compound  symmetry  system  functional  remark  Néel temperature TN from a fit to HSE06 energies of magnetic orderings [K]  measured
Ni4FeO5  I4/m  -  HSE06 fit to orders, Monte Carlo  classical, and 580 K with the quantum factor  304  -
NiCu2Cl6  C2/m  transition: Néel  HSE06 fit to orders, Monte Carlo  from a model that lacks a coupling along its rows  30  -
OsFeO4  I41md  couplings: orders-hse06, transition: Néel, kelvin: 300  HSE06 fit to orders, Monte Carlo  classical, and 1050 K with the quantum factor  679  -
Ti7Tc3O20  I41md  transition: Néel  HSE06 fit to orders, Monte Carlo  -  51  -
Re8Ca4SrBa3O24  Pmm2  transition: Néel  HSE06 fit to orders, Monte Carlo  -  1090  -
VFe2O5  C2/c  transition: Néel  HSE06 fit to orders, Monte Carlo  -  279  -
FeCuCa2O3S  P4/nmm  -  HSE06 fit to orders, Monte Carlo  classical, and 474 K with the quantum factor  338  -
Fe11O16  Imma  couplings: orders-hse06, transition: Néel, kelvin: 300  HSE06 fit to orders, Monte Carlo  classical, and 1060 K with the quantum factor  750  -
SrCrSb  P4/nmm  couplings: orders-hse06, transition: Néel, kelvin: 300  HSE06 fit to orders, Monte Carlo  classical, and 799 K with the quantum factor  571  -
NiCuO2  I41/amd  -  HSE06 fit to orders, Monte Carlo  classical, and 610 K with the quantum factor  247  -
IrAlCaNaO6  P4/n  transition: Néel  HSE06 fit to orders, Monte Carlo  -  145  -
Cr(OH)Cl2  Fddd  transition: Néel  HSE06 fit to orders, Monte Carlo  -  30  -
MnPoO3  Pnma  transition: Néel  HSE06 fit to orders, Monte Carlo  -  79  -
MnLiAs  P4/nmm  -  HSE06 fit to orders, Monte Carlo  classical, and 850 K with the quantum factor  590  Néel temperature = 374 K
MoFeLaSrO6  P21  -  HSE06 fit to orders, Monte Carlo  classical, and 578 K with the quantum factor  355  -
Cu2YO4  C2/c  transition: Néel  HSE06 fit to orders, Monte Carlo  from a doubtful fit  12  -